Computed values

When the (010) surface of LaSb3O9 in Cmcm is calculated with DFT-r2SCAN, the surface formation energy is 1.28 J m⁻².
When a neutral Cu vacancy in Cu2ZnGeTe3S in P1 is calculated with DFT-r2SCAN, the vacancy-induced change in total magnetic moment is 0.00 μ_B.
We ran r²SCAN+rVV10 on Zr<sub>6</sub>Ba<sub>2</sub>BCl<sub>17</sub> in I4/m and found that its crystal density is 3.71 g cm⁻³, its energy above the lowest-energy combination of other phases is -24 meV atom⁻¹ and its E<sub>coh</sub> is 4.97 eV atom⁻¹.
We ran r²SCAN+U on maricite-type VMnAgO<sub>4</sub> and found that its ΔG_OH* is 0.66 eV.
When Sr2Mg17H in C2 (no spin) is calculated with DFT-r2SCAN, the crystal density is 2.00 g cm⁻³, the E<sub>coh</sub> is 1.81 eV atom⁻¹ and the DOS at the Fermi level is 0.381 per eV per atom.
We ran DFT-r2SCAN on a H<sub>i</sub> center in AlNi<sub>4</sub>Nd in Cmmm (remark: 4f moments left out) and found that its E<sub>b</sub> of one added H atom is 0.27 eV, its ΔV on adding one H atom is 3.1 Å³ and its change in the cell's net magnetic moment due to a single hydrogen interstitial is 0.00 μ_B.
We ran DFT-r2SCAN on NdRuAsO in P4/nmm and found that its shear modulus is 52 GPa and its Young's modulus is 134 GPa.
When Al<sub>3</sub>Mn in P-1 is calculated with DFT-r2SCAN, the shear modulus is 47 GPa and the Young's modulus is 119 GPa.
We ran r²SCAN+U on VAl<sub>2</sub>O<sub>5</sub> in Cmcm and found that its V/N is 10.0 A^3/atom.
We ran DFT-r2SCAN on the Ga<sub>24</sub>Nb<sub>7</sub>Sb (111) surface in P4/mmm and found that its surface formation energy is 0.80 J m⁻².
We ran r²SCAN+rVV10, against HSE06's band edges on a Bi<sub>Se</sub> center in CdMg<sub>2</sub>SeS<sub>2</sub> in Cmc2<sub>1</sub> and found that its donor ionization energy ΔE<sub>D</sub> from the conduction band edge is 2.03 eV.
We ran DFT-r2SCAN on the (011) surface of GaAsO4 in C2221 and found that its VBM depth below vacuum is 8.25 eV.
We ran DFT-r2SCAN on a N<sub>i</sub> center in TiZr<sub>2</sub>C<sub>2</sub> in C2/m and found that its E<sub>b</sub> of one added N atom is 3.92 eV, its ΔV on adding one N atom is 0.1 Å³ and its change in the cell's net magnetic moment due to a single nitrogen interstitial is 0.00 μ_B.
When beta-copper tetraborate is calculated with r²SCAN+U, the maximum atomic magnetic moment μ<sub>max</sub> is 0.75 μ_B, the magnetization is 0.00 T and the min(E<sub>non</sub>-FM) − E<sub>FM</sub> is -7 meV per magnetic atom.
We ran DFT-r2SCAN on a (10-10)-oriented hexagonal Bi₂MnY₆ surface in P-62m and found that its surface formation energy is 0.88 J m⁻².
We ran HSE06, as a correction to r²SCAN+rVV10 on the CdAg<sub>2</sub>GeTe<sub>2</sub>Se<sub>2</sub> (100) surface in C2 and found that its IP (HSE06, most stable facet) is 5.18 eV and its HSE06 electron affinity is 4.29 eV.
We ran DFT-r2SCAN on La4N in Pm-3m and found that its calculated E<sub>g</sub> is 0.00 eV.
When Ba3Al3N5 in P-1 is calculated with DFT-r2SCAN, the E<sub>form</sub> is -1.18 eV atom⁻¹.
When the CuTi<sub>5</sub>Sb<sub>3</sub> (10-10) surface in P6<sub>3</sub>/mcm is calculated with DFT-r2SCAN, the fluorine adsorption energy calculated with the r²SCAN functional is -2.522 eV.
We ran r²SCAN+rVV10 on Pr11Ni4In9 in Cmmm and found that its E<sub>form</sub> is -0.56 eV atom⁻¹.
When Na3Mg4InSi8O22F2 in P1 is calculated with DFT-r2SCAN, the crystal density is 3.25 g cm⁻³, the energy above the lowest-energy combination of other phases is -10 meV atom⁻¹ and the E<sub>coh</sub> is 5.81 eV atom⁻¹.
We ran DFT-PBEsol on the GaNi<sub>8</sub>As<sub>2</sub> (001) surface in Immm (nonmagnetic calculation) and found that its work function is 4.87 eV.
We ran DFT-HSE06 on monazite-type strontium selenate and found that its calculated E<sub>g</sub> is 6.07 eV.
We ran DFT-HSE06 on Ba(BrO3)2 in C2/c and found that its minimum vertical separation between the two lowest conduction bands near the CBM (HSE06, up to 5 eV) is 0.30 eV.
When NbTi<sub>3</sub>N<sub>2</sub> in Cmcm is calculated with DFT-HSE06, the calculated E<sub>g</sub> is 0.00 eV.
When (SF6)7(TeF6) in Im-3m is calculated with r²SCAN+rVV10, the calculated E<sub>g</sub> is 6.07 eV.
We ran DFT-r2SCAN on Zn at infinite dilution in yttrium disilicide (YSi<sub>2</sub>) in P6/mmm and found that its Zn solution enthalpy is -0.82 eV, its heat of solution of zinc at its solubility limit is -0.39 eV and its Zn-induced volume change per dopant atom is 0.2 Å³.
When HfCaN<sub>2</sub> in R-3m is calculated with r²SCAN+rVV10, the shear modulus is 144 GPa and the Young's modulus is 344 GPa.
We ran r²SCAN+rVV10 on Mg2CdTeSe2 in Imm2 and found that its bulk modulus K is 47 GPa.
We ran DFT-r2SCAN on the Au<sub>2</sub>La<sub>5</sub> (20-1) surface in C2/c and found that its work function is 3.02 eV.
When cubic perovskite NbBaO<sub>3</sub> is calculated with DFT-r2SCAN, the bulk modulus K is 185 GPa.
When the HfBa<sub>2</sub>S<sub>4</sub> (001) surface in I4/mmm is calculated with HSE06, as a correction to r²SCAN+rVV10, the ionization energy (HSE06) is 4.92 eV and the electron affinity χ of the lowest-energy surface calculated with HSE06 is 3.29 eV.